Calculated properties

Calculations on the reaction TiCl4* → TiCl3* + Cl* on Al-terminated γ-TiAl(110) precovered with 6.6 C2H5 per nm² (slab cell with a surface area of 1.37 nm²) with rev-vdW-DF2 (remark: this method missed its lab check on clean surfaces' barriers; the saddle has no imaginary mode on a rigid slab; the surface itself rearranges; the layer rearranges into a higher form than its reference, and a lower one may exist; may include a further rebuilding of the surface; it binds differently on the clean surface) yield a change in transition-state energy from the clean surface, with both energies relative to the gas of 3.07 eV.

Calculations on the Ca_{Al}-Hf_{Al} associate in sapphire (alumina) (charge -2, atom: O with 2 Al at 1.82 Å, 1 Ca at 2.08 Å and 1 Hf at 2.09 Å, 2.1 Å from the defect) with HSE06 ΔSCF on r²SCAN geometries (remark: such values missed their lab check) yield a binding-energy shift of the O 1s photoemission peak from its position in the defect-free material of -1.97 eV.

Calculations on an N vacancy with added F near the interface of Si3N4 on the polar faces of GaN (5.1 Å into the amorphous Si3N4 from interface 1, the Ga face, (0001), of GaN against Si3N4) with HSE06 (remark: one site in one model; includes a wider rearrangement of the stack; not checked against measurements) yield an Eb(F) at constant q = +1 (vs. free F atom, Eb > 0 means bound) of 1.83 eV, an Eb(F) at constant q = 0 (vs. free F atom, Eb > 0 means bound) of 1.96 eV, a binding energy relative to an isolated F atom with the Fermi level at midgap of GaN (positive = bound) of 4.10 eV and an energy cost of removing the bound F as a free atom with EF at the conduction band edge of GaN of 1.85 eV.

With HSE06 ΔSCF, we obtain for an O atom (bonded to 1 H at 0.97 Å, 1 Zn at 2.04 Å and 2 In at 2.27 to 2.36 Å; bonded to the added H; 7.0 Å into the amorphous InGaZnO4 from the interface) at an O vacancy with added 2 H (charge +4; 6.3 Å into the amorphous InGaZnO4 from the interface) in a stack of amorphous Al2O3/amorphous InGaZnO4 heterostructure (remark: atoms' shifts narrowly missed their lab check; one small model of the interface; includes a wider rearrangement of the stack; an unsure alignment; the passivant doesn't stay bonded at the defect) an O 1s core-level shift relative to the same atom in the defect-free structure of 2.19 eV.

Calculations on the reaction CCHCHC* → CHCHC* + C* on Ru(0001) precovered with 9.8 O per nm² (1.02 nm² cell) with optB88-vdW//rev-vdW-DF2 (remark: the same calculation in rev-vdW-DF2 missed its lab check on clean surfaces' barriers; the barrier may be too high, as the path starts above the reactants' lowest state) yield an activation energy (Ea) relative to the adsorbed reactant state of 2.38 eV, a reverse barrier height, Eb,rev, from products at infinite separation on the surface of 0.89 eV and a change in transition-state energy from the clean surface, with both energies relative to the gas of 2.50 eV.

With r²SCAN-D4/SMD//B3LYP-D4, we obtain for the aqueous cleavage of the Ti-N bond of Ti(OH)3-NHTi(OH)3 (a cluster model of the oxidised surface of a nitride of Ti) by HF (3 further explicit waters, etchant at 1 mol/L, a path on which the metal first binds the new group) (remark: this method missed its lab check; rough, as its top isn't a saddle; the metal has fewer neighbors than in many solids, so may react far more easily than its film; the metal may hold too few waters; ωB97M-V's barriers on metals are below measured ones; forms with a further bridge, which can be much lower, were left out) a Gibbs free energy barrier at 25 °C (largest rise from the reactants or any preceding minimum) of 22.6 kJ mol⁻¹ and a per-bond log10 TST rate (rate in s⁻¹) for 1 M etchant at T = 25 °C of 8.8.

With HSE06, we obtain for a Si vacancy with added H near the interface of pseudomorphic Si0.75Ge0.25 on Si(001) (3.4 Å into the Si from interface 1) (remark: one site in one model; this method missed its lab check) a one third of the trace of the 29Si hyperfine tensor A, atom with the most spin, charge state 0 of -287.9 MHz.

Calculations on an O atom (bonded to 2 In, 1 Ga and 1 Zn; 3.00 Å from the defect) at interstitial H (charge +1; as a hydroxyl; nearest metals In at 2.6 Å, Ga at 2.7 Å, In at 2.7 Å, In at 2.9 Å and In at 3.0 Å) in amorphous phase of In-Ga-Zn-O with 3:1:1 cation stoichiometry with r2SCAN (remark: such values missed their lab check; a learned potential made the glass) yield a ¹⁷O QCC (C_Q) of -2.11 MHz and an EFG tensor asymmetry of 0.43.

With r²SCAN+rVV10, we obtain for polar o-ZrO2 co-doped on the cation sublattice with Sr (3.12%) and Ta (6.25%) (no applied stress, one quasirandom Zr29Ta2SrO64 supercell, single-domain homogeneous reversal by way of the T phase (P4_2/nmc)) a mean anion travel with respect to the cation sublattice of 0.576 Å and an effective charge per anion over the polarisation reversal path of -1.97 e.

Calculations on an O atom (neighbours Ga at 1.81 Å (which has 4 O), Zn at 1.93 Å (4 O), Zn at 1.93 Å (4 O)) in amorphous gallium zinc oxide with an atomic Ga:Zn ratio of 2:1 (defect-free, melt-quenched sample 6, broadened by 1 eV, energy scale aligned to the experimental peak of ZnO) with r²SCAN with a full core hole (remark: not checked against measurements; a learned potential made the glass) yield an O K-edge absorption cross section at the 1st of 2 peaks of 1.07 Mb and a σ_peak (O K-edge, 2nd of 2 peaks) of 0.43 Mb.

Calculations on the reaction Ir(cyclo[C(CHCH3)CHCHCHCH])(cod)* → Ir(cod)* + cyclo[C(CHCH3)CHCHCHCH]* on Ir(211) (cod: 1,5-cyclooctadiene) with harmonic transition-state theory on rev-vdW-DF2 (remark: this method missed its lab check on barriers) yield a log10 of the reverse rate coefficient in s⁻¹ per surface site at 300 °C, for unit coverages of the reacting species of -2.4.

With r2SCAN, we obtain for an In atom (bonded to 5 O; 3.48 Å from the defect) at an O vacancy with one H 4.0 Å away (charge -1; as H on metal; the missing O was bonded to 4 In; the metals nearest to the vacant site are In at 1.7 Å, In at 1.9 Å, In at 2.0 Å, Zn at 3.7 Å and Ga at 3.8 Å) in amorphous In-Ga-Zn oxide (In:Ga:Zn = 4:1:1) (remark: not checked against measurements; a learned potential made the glass; metals trap two of the electrons, and in HSE06 such forms are almost never as stable as charge +1; without the cell's charged background, about 0.2 eV higher per unit of positive charge; with the core hole its sign may differ) a ΔEB(In 1s, initial state) with respect to the pristine-film In average of 0.07 eV and an In 1s binding energy shift without final-state effects, relative to the same atom in the absence of the defect of 0.06 eV.

With ωB97M-V/SMD//B3LYP-D4, we obtain for rupture of the Si–N linkage of Si(CH3)(NH2)2-NHSiH3 (a molecular model of SiCN) on attack by HF together with HCl in water (3 more waters included explicitly, 1 mol dm⁻³ etchant with its components already associated, proceeds associatively, not by the lowest path found) (remark: this method missed its lab check; ωB97M-V's Si-N barriers are far below those from measured etch rates) a Gibbs free energy barrier at 25 °C (largest rise from the reactants or any preceding minimum) of 42.5 kJ mol⁻¹.

Calculations on the point defect B_{S} in zinc-blende ZnS with HSE06 yield a PL FWHM (300 K, hole capture, initial charge -1) of 0.43 eV.

Calculations on the La_{Hf}-Ti_{Hf} associate in ordered Hf0.5Zr0.5O2 (Pc, no. 7) (polar orthorhombic phase, Hf and Zr in alternate (001) planes, charge 0, spin 1/2, about C1 symmetry, nucleus: Zr with 7 O at 2.03 to 2.24 Å, 3.21 Å from the atom with the most spin) with r²SCAN on HSE06 geometries (remark: hardly checked against measurements for such a metal; a lower, rearranged state exists; the isotropic part lacks core polarization; in a test radical the isotropic part was over 25% off the all-electron value) yield a b(⁹¹Zr) (axial hf coupling, A∥ = a + 2b) of -0.34 MHz.

With HSE06, we obtain for a Ga vacancy with added 3 H near the interface of amorphous Al2O3 on β-Ga2O3(-201) (2.3 Å into the β-Ga2O3 from interface 1) (remark: one site in one model; not checked against measurements) a binding energy (positive if bound) relative to 3 separate atoms of interstitial H 4.3 Å into the β-Ga2O3 (Fermi level at mid-gap of β-Ga2O3) of 5.36 eV and a binding energy (positive if bound) relative to 3 separate atoms of interstitial H 4.3 Å into the β-Ga2O3 (Fermi level at the CBM of β-Ga2O3) of 5.48 eV.

Calculations on the W_Mo-H_i pair in molybdenum (Im-3m, no. 229) (108-atom host supercell) with RPBE on rescaled r²SCAN geometries (remark: not checked against measurements) yield an E_bind for the most energetically favourable geometry found (positive if bound) of 0.003 eV.

With G0W0@ωB97X-D3(BJ)//ωB97X-D3(BJ), we obtain for gaseous RuCp(dmpd) (name: (cyclopentadienyl)(2,4-dimethylpentadienyl)ruthenium) (remark: not checked against measurements) a BE of occupied level 25 (levels counted from the highest, degeneracies grouped) of 22.5 eV, a BE of occupied level 26 (levels counted from the highest, degeneracies grouped) of 24.5 eV, a BE of occupied level 27 (levels counted from the highest, degeneracies grouped) of 25.8 eV and a BE of occupied level 28 (levels counted from the highest, degeneracies grouped) of 26.8 eV.

Calculations on an extra Be atom in amorphous TaC (relaxed from the largest voids, mean over sites) with PBEsol on r²SCAN geometries (remark: the same calculation in r2SCAN missed its lab check; a learned potential made the glass; the glass settled further at some sites; single hops understate the barrier to diffusion) yield a lowest hopping barrier (single jump) of 0.93 eV and an E_sol at the saddle point of the easiest hop, referenced to bulk Be of 0.14 eV.

Calculations on the As_{N}-Sc_{Ga} associate in alpha-gallium nitride (charge +2, spin 1, about Cs symmetry, nucleus: Sc with 4 N at 2.04 to 2.26 Å, 1 As at 2.52 Å and 3 Ga at 2.73 Å, part of the defect, 2.52 Å from the atom with the most spin) with HSE06 (remark: not checked against measurements) yield an e²qQ/h of ⁴⁵Sc of -17.8 MHz and an asymmetry parameter of the electric-field-gradient (EFG) tensor of 0.22.

Calculations on an Al atom (in C6H20AlN3; bonded to 3 N, and to O of the surface) of reacted Al(NMe2)3 (turned into C6H20AlN3 (with H2 from the slab, on O)) on OH-terminated α-quartz SiO2(0001) with 9.7 OH nm⁻² as geminal silanols (coverage = 0.70/nm2) with r²SCAN on r²SCAN+rVV10 geometries (remark: other products may be lower) yield an Al Bader charge (ground state) of 2.43 e, a QTAIM charge of Al in the presence of the core hole, including the hole's charge of 2.79 e and a number of electrons gained by the adsorbate on core-hole formation from Bader analysis, which overestimates the charge transfer of 0.17.

Calculations on the point defect H_{i} in tungstenite (tungsten disulfide) (P63/mmc, no. 194) (net magnetization 0 μB (q = +1), 1 μB (q = 0), metastable geometry for q = +1) with r2SCAN (remark: from an extrapolated curve; such values missed their lab check) yield a lattice relaxation energy in charge state 0, starting from the relaxed structure of charge state +1 of 0.52 eV.

With HSE06, we obtain for a Si atom (bonded to 1 H at 1.49 Å, 2 O at 1.63 Å and 1 Si at 2.44 Å; bonded to the added H; 0.5 Å into the amorphous SiO2 from the Si/SiO2 interface at the channel's upper face) at interstitial H (charge 0; spin moment 1 μB; 1.4 Å into the amorphous SiO2 from the Si/SiO2 interface at the channel's upper face) in a stack of HfO2/SiO2 (IL)/Si(001) (remark: one small model of the interface) a silicon partial atomic charge (IAO scheme, ground state) of 1.15 e.

With binary-encounter-Bethe (BEB) theory on G0W0 levels//ωB97X-D3(BJ), we obtain for gaseous MoI4 (name: molybdenum tetraiodide) (remark: not checked against measurements) an electron collisional ionisation rate coefficient in a Maxwellian plasma with kT_e = 2 eV of 1.6e-15 m³/s, an electron collisional ionisation rate coefficient in a Maxwellian plasma with kT_e = 3 eV of 1.1e-14 m³/s, an electron collisional ionisation rate coefficient in a Maxwellian plasma with kT_e = 5 eV of 6.1e-14 m³/s and an electron collisional ionisation rate coefficient in a Maxwellian plasma with kT_e = 10 eV of 2.6e-13 m³/s.